indium gallium oxide (amorphous, 1 In per 5 Ga), Ga atom (bonded to 4 O; 3.23 Å from the defect) at an O vacancy holding one H (charge -1; as H on metal; the missing O was bonded to 1 In and 2 Ga; nearest metals Ga at 1.4 Å, Ga at 1.6 Å, In at 2.4 Å, Ga at 2.9 Å and Ga at 3.4 Å) by DFT-r2SCAN (remark: not checked against measurements; a learned potential made the glass; metals trap two of the electrons, and in HSE06 such forms are almost never as stable as charge +1; without the cell's charged background, about 0.2 eV higher per unit of positive charge; with the core hole its sign may differ) → initial-state contribution to the Ga 1s binding energy shift from the average over Ga atoms in the defect-free film -0.76 eV, initial-state Ga 1s core-level binding energy shift relative to the same atom in the defect-free structure -0.07 eV